| Formula | System | Method | Remark | Thermochemical onset at 0 K [eV] |
|---|---|---|---|---|
| the gas-phase dissociative electron attachment e⁻ + SiMe(NHMe) → Si(NHMe)⁻ + CH3 | - | ωB97M-V//ωB97X-D3(BJ) | not checked against measurements; a ground state's spin is unsure | 3.23 |
| the gas-phase dissociative electron attachment e⁻ + Si(OH)(OtBu)2 → Si(OH)(OtBu) + OtBu⁻ | - | r2SCAN-D4//ωB97X-D3(BJ) | not checked against measurements | 1.33 |
| electron-impact fragmentation of SeH(CF$_3$) gas into the cation Se(CF$_3$)⁺ and the atomic anion H⁻ | - | PBE0-D3(BJ)//ωB97X-D3(BJ) | not checked against measurements | 12.51 |
| the gas-phase ion-pair formation e⁻ + SnMe3Br → SnMe2Br⁺ + CH3⁻ + e⁻ | - | ωB97M-V//ωB97X-D3(BJ) | not checked against measurements | 9.79 |
| the gas-phase dissociative ionization e⁻ + SnCl4(py) → SnCl3(py) + Cl⁺ + 2 e⁻ | py: pyridine | B2GP-PLYP-D3(BJ)//ωB97X-D3(BJ) | not checked against measurements | 16.20 |
| gas-phase DEA reaction ZrClBr$_2$ + e⁻ → ZrBr$_2$⁻ + Cl | - | B2GP-PLYP-D3(BJ)//ωB97X-D3(BJ) | not checked against measurements; a ground state's spin is unsure | 3.73 |
| process CrO$_2$F$_2$(g) + e⁻ → CrO$_2$F(g) + F⁺(g) + 2e⁻ | - | ωB97M-V//ωB97X-D3(BJ) | not checked against measurements; unsure, as CCSD(T) disagrees; the double hybrid and the other functionals disagree | 21.49 |
| gas-phase electron-impact dissociative ionization Zr(OH)$_2$ + e⁻ → OH⁺ + Zr(OH) + 2e⁻ | - | PBE0-D3(BJ)//ωB97X-D3(BJ) | not checked against measurements; a ground state's spin is unsure | 18.46 |
| gas-phase ion-pair formation e⁻ + GeCl3(OiPr) → GeCl3⁻ + OiPr⁺ (rearranged) + e⁻ | - | B2GP-PLYP-D3(BJ)//ωB97X-D3(BJ) | not checked against measurements | 5.61 |
| W(CO)$_4$⁺ + PF$_3$⁻ channel in the electron-impact ion-pair dissociation of gas-phase W(CO)$_4$(PF$_3$) | - | PBE0-D3(BJ)//ωB97X-D3(BJ) | not checked against measurements | 10.27 |
| gas-phase DEA reaction CF$_3$CHFCHF$_2$ + e⁻ → CHF$_2$CHCF$_3$⁻ + F | parent molecule: 1,1,1,2,3,3-hexafluoropropane | CCSD(T)//ωB97X-D3(BJ) | not checked against measurements | 2.32 |
| gas-phase dipolar dissociation e⁻ + Ir(CO)$_2$(NO) → Ir(CO)(NO)⁻ + CO⁺ + e⁻ | - | PBE0-D3(BJ)//ωB97X-D3(BJ) | not checked against measurements | 14.17 |
| process MoSCl$_4$(g) + e⁻ → MoSCl$_3$(g) + Cl⁺(g) + 2e⁻ | - | B2GP-PLYP-D3(BJ)//ωB97X-D3(BJ) | not checked against measurements | 15.35 |
| the gas-phase ion-pair formation e⁻ + GeMe3(vinyl) → GeMe2(vinyl)⁺ + CH3⁻ + e⁻ | - | CCSD(T)//ωB97X-D3(BJ) | not checked against measurements | 9.63 |
| gas-phase DEA reaction ZnClI + e⁻ → ZnCl + I⁻ | - | r2SCAN-D4//ωB97X-D3(BJ) | not checked against measurements | 0.23 |
| gas-phase ion-pair formation e⁻ + As(SiMe3)Cl2 → AsCl2⁻ + SiMe3⁺ + e⁻ | - | CCSD(T)//ωB97X-D3(BJ) | not checked against measurements; a ground state's spin is unsure | 7.22 |
| gas-phase electron-impact dissociative ionization Ir(NH$_2$) + e⁻ → Ir⁺ + NH$_2$ + 2e⁻ | - | r2SCAN-D4//ωB97X-D3(BJ) | not checked against measurements; a ground state's spin is unsure | 12.04 |
| fragmentation of a free ZrF molecule into atomic zirconium and the F⁻ anion upon electron capture | - | B2GP-PLYP-D3(BJ)//ωB97X-D3(BJ) | not checked against measurements; a ground state's spin is unsure; spin-contaminated; an atom's spin-orbit lowering may be too small | 2.95 |
| gas-phase reaction e + CF$_3$CH$_2$I → CF$_3$CH$_2$⁺ + I + 2e with rearrangement of the fragment ion | parent molecule: 1,1,1-trifluoro-2-iodoethane | PBE0-D3(BJ)//ωB97X-D3(BJ) | - | 11.23 |
| process MoSCl$_3$(g) + e⁻ → MoSCl$_2$(g) + Cl⁺(g) + 2e⁻ | - | B2GP-PLYP-D3(BJ)//ωB97X-D3(BJ) | not checked against measurements; spin-contaminated | 16.53 |
| gas-phase dissociative ionization e⁻ + InMe2(OAc) → InMe2⁺ + OAc + 2 e⁻ | - | PBE0-D3(BJ)//ωB97X-D3(BJ) | not checked against measurements | 10.15 |
| gas-phase dissociative ionization e⁻ + AlMePh → AlMe⁺ + Ph + 2 e⁻ | - | r2SCAN-D4//ωB97X-D3(BJ) | not checked against measurements | 9.97 |
| gas-phase ion-pair formation e⁻ + BH2(NEtMe) → BH2⁻ + NEtMe⁺ (rearranged) + e⁻ | - | B2GP-PLYP-D3(BJ)//ωB97X-D3(BJ) | not checked against measurements; a ground state's spin is unsure | 10.58 |
| the gas-phase dissociative electron attachment e⁻ + SiMe3(SMe) → SiMe3⁻ + SMe | - | B2GP-PLYP-D3(BJ)//ωB97X-D3(BJ) | not checked against measurements | 3.04 |